Calculated properties

According to PET-OMat-S (machine-learned potential), tetragonal AlCoY2 (space group P4/mmm) has a bulk modulus of 69 GPa.
According to vdW-DF3-opt2, Hf incorporated on the Ta sublattice (next to 4 Mo and 4 Ta) in triclinic MoTa7 (space group P-1) (1 out of 28) (remark: doubtful: it includes the strain energy of another functional's geometry) has a substitution energy of 0.27 eV.
According to r2SCAN+D3(BJ), a neutral Sc vacancy in Sc2InGaN4 (space group Pmmm) (32-atom cell) (remark: doubtful: the moment doesn't fit the electron count, so bands are partly filled on this k-mesh) has a net spin moment of the cell of 2.796 μB and a largest spin moment on one atom of 0.332 μB.
At the PET-OMat-S (machine-learned potential) level, monoclinic GeLu (space group P21/m) shows a bulk modulus of 83 GPa.
At the DFT (PBEsol) level, a neutral Ir-on-Ga antisite defect in hexagonal FeGaIr (space group P-62m) (27-atom supercell, elemental reference states) shows a defect formation energy of 0.83 eV.
At the DFT (LDA) level, a neutral missing In atom (next to 3 N and 1 P) in trigonal Al2In2NP3 (space group P3m1) (32-atom supercell, elemental reference states) (remark: doubtful: it includes the strain energy of another functional's geometry) shows a defect formation energy of 4.68 eV.
At the DFT (PBEsol) level, As substituting for O (1-fold site) in a sheet of ZrW2O8 (1 in 24) shows a net spin moment of the cell of 1 μB and a largest spin moment on one atom of 0.368 μB.
According to DFT (r2SCAN), Sr6SeTe5 (space group C2/m) has a volume of 36.5 Å³ per atom.
According to hybrid DFT (HSE06), a sheet of ordered Sn0.5Ge0.5Bi2Te4 has a lattice constant a of 4.372 Å, a lattice constant b of 7.590 Å and a height between the outermost atoms of 11.10 Å.
According to DFT (PBEsol), triclinic Br3CsIn (space group P-1) (remark: doubtful) has a hole mass (harmonic mean over directions) of 1.694 m_e.
At the SCAN+rVV10 level, Cd incorporated on the Ga sublattice in monoclinic ordered Sc0.5Ga0.25Al0.25N (space group Pm) (1 out of 4) (remark: doubtful: it includes the strain energy of another functional's geometry) shows a substitution energy of 3.36 eV.
At the DFT (r2SCAN) level, the (10-10) surface of NiIn6Bi2 (space group P-62m) (6.9 Å film) shows a work function of 4.26 eV.
According to SOGGA, the (1 0 1) surface plane of tetragonal Al3Fe2Pt (space group P4/mmm) (11.0 Å thick layer) has a work function of 3.97 eV.
According to DFT (r2SCAN), Co incorporated on the Ga sublattice in orthorhombic GaMg2N4Sb (space group Pmn21) (1 out of 4) has a net spin moment of the cell of 4 μB and a largest spin moment on one atom of 2.736 μB.
According to hybrid DFT (HSE06), the (1 0 0) surface plane of monoclinic Fe5Ga (space group C2/m) (6.9 Å thick layer) has a net moment of 2.45 μB per atom.
At the vdW-DF2 level, the (11-20) surface of Ga3B2P3Sb2 (space group R3m) (3.8 Å film) shows an ionization potential of 5.42 eV.